First-principles data

Crystal  Case  Functional  Remark  Result
clean GaN (11$\bar{2}$0) facet  neutral Mg atom on Ga's site, periodic surface cell, 1.14 nm²  HSE06-D3(BJ)//r2SCAN+rVV10  r2SCAN+rVV10 missed its lab check; its electronic state is in doubt; may include the trapping of the dopant's carrier  segregation energy from the fifth atomic layer to the top atomic layer (negative if favourable) -1.13 eV; segregation energy from the fifth atomic layer to the second atomic layer (negative if favourable) -0.58 eV; segregation energy E$_{seg}$ in the third atomic layer relative to the fifth (negative if favourable) -0.14 eV; segregation energy from the fifth atomic layer to the fourth atomic layer (negative if favourable) -0.05 eV
clean (11$\bar{2}$0) AlN  neutral Ge atom on Al's site, slab area 1.07 nm² per cell  HSE06-D3(BJ)//r2SCAN+rVV10  r2SCAN+rVV10 missed its lab check; the reference has a trapped carrier, so it depends on that one's depth  segregation energy from the fifth atomic layer to the top atomic layer (negative if favourable) -2.31 eV; segregation energy from the fifth atomic layer to the second atomic layer (negative if favourable) -0.73 eV; segregation energy from the fifth atomic layer to the third atomic layer (negative if favourable) -0.51 eV; segregation energy from the fifth atomic layer to the fourth atomic layer (negative if favourable) -0.21 eV
clean AlN(11-20)  neutral Ga atom on Al's site, 1.07 nm² cell  rev-vdW-DF2//r2SCAN+rVV10  r2SCAN+rVV10 missed its lab check  segregation energy from the fifth atomic layer to the top atomic layer (negative if favourable) -0.34 eV; segregation energy from the fifth atomic layer to the second atomic layer (negative if favourable) 0.03 eV; segregation energy from the fifth atomic layer to the third atomic layer (negative if favourable) -0.03 eV; segregation energy from the fifth atomic layer to the fourth atomic layer (negative if favourable) 0.00 eV
H-covered (0001) surface of 4H-SiC  neutral P atom on Si's site, periodic surface cell, 0.98 nm²  rev-vdW-DF2//r2SCAN+rVV10  r2SCAN+rVV10 missed its lab check  segregation energy from the fifth atomic layer to the top atomic layer (negative if favourable) -0.20 eV; segregation energy E$_{seg}$ in the third atomic layer relative to the fifth (negative if favourable) -0.05 eV; segregation energy from the fifth atomic layer to the top atomic layer, with that site's H gone to the gas as ½ H2 (negative if favourable) -1.20 eV
4H-SiC(11$\bar{2}$0) with hydrogen surface termination  neutral Ge atom on Si's site, slab area 1.07 nm² per cell  r2SCAN+rVV10  this method missed its lab check  segregation energy from the fifth atomic layer to the top atomic layer (negative if favourable) -0.21 eV; segregation energy from the fifth atomic layer to the second atomic layer (negative if favourable) -0.02 eV; segregation energy from the fifth atomic layer to the third atomic layer (negative if favourable) -0.01 eV; segregation energy from the fifth atomic layer to the fourth atomic layer (negative if favourable) 0.00 eV
clean GaAs (111)A substrate with the (2×2) surface structure  neutral In atom on Ga's site, periodic surface cell, 1.66 nm²  rev-vdW-DF2//r2SCAN+rVV10  r2SCAN+rVV10 missed its lab check  segregation energy from the fifth atomic layer to the top atomic layer (negative if favourable) -0.13 eV; segregation energy E$_{seg}$ in the third atomic layer relative to the fifth (negative if favourable) -0.09 eV
clean (11$\bar{2}$0) AlN  neutral Y atom on Al's site, slab area 1.07 nm² per cell  rev-vdW-DF2//r2SCAN+rVV10  r2SCAN+rVV10 missed its lab check  segregation energy from the fifth atomic layer to the top atomic layer (negative if favourable) -2.44 eV; segregation energy from the fifth atomic layer to the second atomic layer (negative if favourable) -0.37 eV; segregation energy from the fifth atomic layer to the third atomic layer (negative if favourable) -0.21 eV; segregation energy from the fifth atomic layer to the fourth atomic layer (negative if favourable) 0.03 eV
H-covered (0001) surface of 4H-SiC  neutral Al atom on Si's site, periodic surface cell, 0.98 nm²  HSE06-D3(BJ)//r2SCAN+rVV10  r2SCAN+rVV10 missed its lab check  segregation energy from the fifth atomic layer to the top atomic layer (negative if favourable) 0.40 eV; segregation energy E$_{seg}$ in the third atomic layer relative to the fifth (negative if favourable) 0.02 eV; segregation energy from the fifth atomic layer to the top atomic layer, with that site's H gone to the gas as ½ H2 (negative if favourable) -1.12 eV